DFT results

Formula & Symmetry & System & Method & Remark & Result \\
\hline
a-SiO$_{2}$ (4.1 OH/nm²) & - & reaction Ru(tmm)(CO)3 → Ru(tmm)(CO)2* + CO (Ru(tmm)(CO)3 = tricarbonyl(trimethylenemethane)ruthenium) at a full inhibitor layer of butanoic acid (bound by nPrCOOH + OH* → C4H7O2* + H2O; 3.4 per nm²), 1.45 nm² cell & optB88-vdW//r2SCAN+rVV10 & not checked against measurements; an unconfirmed saddle; one patch of a glass that a learned potential made; the slab has a lower form & saddle-point energy relative to the isolated reactants 1.00 eV; ΔE‡ (from the adsorbed state) 1.94 eV; transition-state destabilization by the inhibitor (positive if raised), inhibited minus uninhibited surface at their respective best sites 0.30 eV \\
wurtzite GaN & P63mc & Ga on N's site, charge 0, spin 1, about C3v symmetry & DD-PBE0 on HSE06 geometries & - & N↑ − N↓ summed over all Ga atoms 1.33 electrons; N↑ − N↓ summed over all N atoms 0.67 electrons \\
near-interfacial H_i defect in an a-Al$_{2}$O$_{3}$/a-SiO$_{2}$ stack & - & 3.6 Å into the amorphous SiO2 from interface 2, bonded to 1 O at charge +1, bonded to 1 Si at charge -1 & HISS & one site in one model; the same calculation in HSE06 missed its lab check & ε(+1/-1) − E$_{VBM}$, a-Al$_{2}$O$_{3}$ 4.83 eV \\
pristine surface of amorphous InGaZnO$_{4}$ & - & O atom (in C5HF6O2; bonded to C, and to Zn of the surface) of reacted hexafluoroacetylacetone (enol) (split into C5HF6O2 (on In and Zn) and H (on O)), coverage 0.86 per nm² & r2SCAN ΔSCF on r2SCAN+rVV10 geometries & its lab check passed, but had no case like this; one small patch, and a learned potential made the glass; other products may be lower & binding energy E$_{b}$ of the oxygen 1s level with respect to the vacuum level of the surface without adsorbates (calibrated to one measured line) 538.29 eV; XPS chemical shift of O 1s from the substrate component 2.25 eV; initial-state term of ΔE$_{B}$(O 1s) relative to the substrate line 1.60 eV; final-state relaxation term in BE(O 1s) − BE(substrate O 1s) 0.65 eV \\